Computed values

Bi2GaAlO6 (P-6m2); GGA-PBEsol; calculated VBM–CBM gap: 1.28 eV
rhombohedral F4H3K (R-3c), +3% uniaxial strain along [1-100]; GGA-PBE; calculated VBM–CBM gap: 7.30 eV
tetragonal ReW7 (P-4m2); PBEsol+SOC; calculated VBM–CBM gap: 0.00 eV
CaO2Sn, two-dimensional crystal; DFT-LDA; calculated VBM–CBM gap: 1.88 eV
tetragonal O6ScSr2Ta (P4/mmm); HSE06 hybrid DFT; calculated VBM–CBM gap: 2.62 eV
CuSe (F-43m); DFT-LDA; calculated VBM–CBM gap: 0.00 eV
cubic C (Fd-3m); HSE06 hybrid DFT; calculated VBM–CBM gap: 5.33 eV; vs experiment: band gap = 5.47 eV (diamond, undoped)
hexagonal FH2La (P6/mmm), -2% uniaxial strain along [11-20]; HSE06@PBE; calculated VBM–CBM gap: 3.14 eV
orthorhombic Co2RhRu (Cmmm), +0.8% biaxial strain in the (001) plane; RPBE; calculated VBM–CBM gap: 0.00 eV
GeBr4 (P21/c), at 2 GPa; HSE06@PBE; calculated VBM–CBM gap: 4.04 eV
MgCoF4 (Cmmm); HSE06 hybrid DFT; calculated VBM–CBM gap: 4.99 eV
ScInN2 (R-3m), +0.75% biaxial strain in the (0001) plane; GLLB-SC; calculated VBM–CBM gap: 3.52 eV